When Cl incorporated on the S sublattice (Cl<sub>S</sub>) (site 5 of 8) in Sn<sub>2</sub>WMoS<sub>8</sub> (space group No. 156) (1 in 32) is calculated with rVV10, the calculated gap between the highest occupied and lowest unoccupied levels is 0.000 eV.
When the (100) surface plane of Ni<sub>3</sub>Cu (space group No. 44) (7.4 Å film) is calculated with r2SCAN meta-GGA, the near-Fermi-level density of states (DOS, window half-width ≈ 0.2 eV) is 0.895 states/eV per atom, the degree of spin polarisation around E<sub>F</sub> is -73.17 % and the maximum site-projected spin moment is 0.838 μ_B.